Simulation summary

transition-state theory on HSE06-D3(BJ)//r2SCAN+rVV10 with a ωB97M-V cluster correction run on α-cristobalite SiO2(101) with a single-silanol density of 4.9 nm⁻², reaction O-Si(SiCl3)Cl2* + glycol → O-Si(SiCl3)Cl(OCH2CH2OH)* + HCl (co-reactant's ligand exchange; following O-H* + Si2Cl6 → O-Si(SiCl3)Cl2* + HCl; the grafted Si is bonded to one O of the surface; SiCl3 = trichlorosilyl), calculated in a cell of 1.63 square nanometers (remark: r2SCAN+rVV10 missed its lab check on barriers; a higher saddle may lie on the way) finished: base-10 log of the elementary-step rate constant, in s⁻¹, from the adsorbed initial state at 300 °C = 7.8, base-10 log of the elementary-step rate constant, in s⁻¹, from the adsorbed initial state at 400 °C = 8.5
transition-state theory on r2SCAN+rVV10 run on Ge(100)-(2×1):H with one H per dimer atom, etch step (*Ge)2(*GeH)GeF + HF(g) + H2O(g) → (*Ge)2GeF2 + *GeH2 + H2O(g) (HF breaking the Ge-Ge dimer bond, with H2O as the proton's relay), computational cell spanning 1.28 nm² in the surface plane (remark: this method missed its lab check on barriers) finished: log base 10 of the per-second reaction rate constant of the adsorbed species at 25 °C = -9.7, log base 10 of the per-second reaction rate constant of the adsorbed species at 250 °C = -0.3